DFT results

| formula | space group | functional | elastic constant C44 [GPa] | Poisson's ratio (Hill average) | longitudinal speed of sound in a polycrystal [km/s] | transverse speed of sound in a polycrystal [km/s] | elastic Debye temperature [K] |
|---|---|---|---|---|---|---|---|
| PbCaLi2O4 | I-42m | MACE-MPA-0 (machine-learned potential) | 27.62 | 0.363 | 4.123 | 1.911 | 272.2 |
| NbZr2CN2 | I4mm | SevenNet-l3i5 (machine-learned potential) | 96.86 | 0.292 | 7.639 | 4.138 | 598.2 |